DFT results

We ran r2SCAN meta-GGA on the neutral point defect v_Sn in SnZn₂GeAs₄ [I-4] (Sn-rich limit) (remark: ends as As on Sn's site beside a vacancy of As) and found that its total moment difference (final − initial) is 0.0 Bohr magnetons.

When Tl on Pb's site in PbIBr [Pnma] is calculated with r2SCAN+rVV10 with HSE06 band edges, the charge-state transition level (1+/0) referenced to the VBM is 0.45 eV, the charge-state transition level (1+/0) under the CBM is 2.81 eV, the charge-state transition level (0/1-) referenced to the VBM is 0.54 eV and the charge-state transition level (0/1-) under the CBM is 2.72 eV.

We ran r2SCAN meta-GGA on a chemically disordered alloy of CaSnₓRu₁₋ₓO₃ (x = 0.75) [Pnma] and found that its average magnitude of the local Ru spin moment (atomic spheres) is 1.14 Bohr magnetons.

When BiLiP₂S₆ [P-1] is calculated with r2SCAN+rVV10, the volume is 21.4 Å^3/atom.

When the AlHg₂CuTe₄ (1 0 0) surface [Pmn2₁] (outermost layer CuAlTe₂, subsurface Hg₂Te₂, from the bulk band edges) is calculated with r2SCAN+rVV10, the E_vac − E_VBM is 4.87 eV.

When the point defect Ni_Cu in lapieite (NiCuSbS₃) is calculated with r2SCAN with HSE06 band edges, the 0–0 transition energy for electron capture starting from charge state +1 is 0.71 eV, the structural relaxation energy after a defect of charge +1 captures an electron is 0.08 eV, the emission maximum assuming radiative electron capture by a center of charge +1 is 0.63 eV and the free-to-bound emission linewidth at 300 K (electron capture in charge state +1) is 0.15 eV.

We ran r2SCAN+rVV10 with HSE06 band edges on the point defect F_Se in ordered W₀.₅Mo₀.₅Se₂ [P-6m2] (Wyckoff position 2g (0, 0, 0.37)) and found that its charge-state transition level (1+/0) referenced to the VBM is 0.58 eV, its charge-state transition level (1+/0) under the CBM is 0.84 eV, its charge-state transition level (0/1-) referenced to the VBM is 1.40 eV and its charge-state transition level (0/1-) under the CBM is 0.02 eV.

When the Al₁₁Cr₄ (1 0 0) surface [P-1] (outermost layer Al, subsurface Al and 2 Al) is calculated with r2SCAN meta-GGA, the E_vac − E_F is 4.22 eV.